DFT results

Within r²SCAN+rVV10 shifted to the HSE06 gap, C4H16Cl4CuN6 (No. 15) is found to have a threshold energy for direct absorption of 1 per micrometer of 2.98 eV, a theoretical offset of the absorption onset above the band gap of 0.04 eV, a threshold energy for direct absorption of 10 per micrometer of 2.98 eV, a direct contribution to the absorption coefficient at 589 nm of 0.00 per μm and an ideal solar cell efficiency for a 0.5 μm thick absorber with direct absorption only of 3.5 %.
Within r²SCAN+rVV10, TaBaFrS4 (No. 11) is found to have an electron band mass of 3.00 m_e.